| Crystal | Symmetry | Case | Functional | Remark | Result |
|---|---|---|---|---|---|
| W3Al2Si4 | C2 | (20-1) surface | r2SCAN meta-GGA | - | work function 4.5 eV |
| AgInK | P21/m, monoclinic | neutral V_In, In-rich growth conditions | r2SCAN meta-GGA | - | formation energy 1.0 eV |
| Y2MnFeO6 | P21/c | (11-3) surface | r2SCAN+U | with the H2O split | adsorption energy of H2O on a metal or metalloid ion -1.54 eV; adsorption energy of H2O on a metal or metalloid ion less that of NH3 -0.37 eV |
| n = 2 Ruddlesden–Popper O7Sr3Ti2 | - | Rh_Ti | r2SCAN, against HSE06's band edges | - | defect's donor level, below the conduction-band bottom 2.09 eV; defect's acceptor level, above the valence-band top 1.66 eV; defect's deepest level, from the nearer band edge 1.66 eV |
| MnO20Ru4Sr10 | I4/m, tetragonal | - | r2SCAN meta-GGA | - | volume 14 Å³/atom |
| AuS2Sc (01-15) surface | R-3m, rhombohedral | - | r2SCAN+rVV10 | - | surface energy 0.7 J/m2 |
| Cs2N4NiO12 (001) surface | P-1, triclinic | - | r2SCAN+rVV10 | about 0.6 eV less on a face of like energy | semilocal electron affinity 3.04 eV; semilocal ionisation energy 6.18 eV |
| FOTi (110) surface | P4/mmm, tetragonal | - | r2SCAN meta-GGA | - | adsorption energy of whole NH3 in r2SCAN -1.01 eV |